{"formula": "a-InGaZnO4 at a low density of 4.75 g/cm³", "case": "Zn atom (bonded to 4 O; 3.31 Å from the defect) at interstitial H (charge -1; as H on metal; nearest metals Ga at 1.6 Å, In at 2.3 Å, Zn at 2.7 Å, Ga at 3.0 Å and Ga at 3.0 Å)", "xc": "r2SCAN meta-GGA", "remark": "such values missed their lab check; a learned potential made the glass; usually not the lowest form at this charge; includes a lasting rearrangement of the glass; the sign means little, as η is near 1", "⁶⁷Zn quadrupole coupling constant (C_Q) [MHz]": -13.0, "ηQ": 0.97}